Calculated properties

detailed balance with unit sticking on rev-vdW-DF2 run on surface-bound I atom on Si-terminated CoSi₂(111) (remark: this method missed its lab check on binding energies) finished: log10 k_des(200 °C) in s⁻¹ = -12.5, log10 k_des(300 °C) in s⁻¹ = -7.9, log10 k_des(400 °C) in s⁻¹ = -4.7
detailed balance with unit sticking on rev-vdW-DF2 run on O₂ on the Si-terminated (111) surface of NiSi₂ (remark: this method missed its lab check on binding energies; some starts fell apart, so it may be short-lived) finished: log10 k_des(200 °C) in s⁻¹ = -4.5, log10 k_des(300 °C) in s⁻¹ = -1.1, log10 k_des(400 °C) in s⁻¹ = 1.3
detailed balance with unit sticking on r2SCAN+rVV10//rev-vdW-DF2 run on cyclo[CH2CH2CH2CHCH] adsorbed on Si-terminated ZrSi2(021) (axes c < a < b) (remark: the same calculation in rev-vdW-DF2 missed its lab check on binding energies) finished: log10 k_des(200 °C) in s⁻¹ = 2.6, log10 k_des(300 °C) in s⁻¹ = 5.3, log10 k_des(400 °C) in s⁻¹ = 7.2
detailed balance with unit sticking on optB88-vdW//rev-vdW-DF2 run on H₂O(ads) on Si-terminated WSi₂(112), tetragonal phase (remark: the same calculation in rev-vdW-DF2 missed its lab check on binding energies) finished: log10 k_des(200 °C) in s⁻¹ = 11.3, log10 k_des(300 °C) in s⁻¹ = 11.9, log10 k_des(400 °C) in s⁻¹ = 12.3
detailed balance with unit sticking on r2SCAN+rVV10//rev-vdW-DF2 run on Al(Me-amd)(CH3)2 adsorbed on Co(0001), Me-amd: N,N'-dimethylacetamidinate (remark: the same calculation in rev-vdW-DF2 missed its lab check on binding energies) finished: log10 k_des(200 °C) in s⁻¹ = 1.3, log10 k_des(300 °C) in s⁻¹ = 4.7, log10 k_des(400 °C) in s⁻¹ = 7.0
detailed balance with unit sticking on RPBE//rev-vdW-DF2 run on HN(CH3)2 adsorbed on Si/Ti-terminated C54-TiSi2(131) (axes a < b < c) (remark: the same calculation in rev-vdW-DF2 missed its lab check on binding energies) finished: log10 k_des(200 °C) in s⁻¹ = 7.6, log10 k_des(300 °C) in s⁻¹ = 9.1, log10 k_des(400 °C) in s⁻¹ = 10.2
detailed balance with unit sticking on optB88-vdW//rev-vdW-DF2 run on AlI₃ on Cu(111) (remark: the same calculation in rev-vdW-DF2 missed its lab check on binding energies) finished: log10 k_des(200 °C) in s⁻¹ = -7.4, log10 k_des(300 °C) in s⁻¹ = -3.3, log10 k_des(400 °C) in s⁻¹ = -0.4
detailed balance with unit sticking on RPBE//rev-vdW-DF2 run on C2H4 adsorbed on Si-terminated MnP-type RhSi(011) (axes b < a < c) (remark: the same calculation in rev-vdW-DF2 missed its lab check on binding energies) finished: log10 k_des(200 °C) in s⁻¹ = 12.0, log10 k_des(300 °C) in s⁻¹ = 12.9, log10 k_des(400 °C) in s⁻¹ = 13.4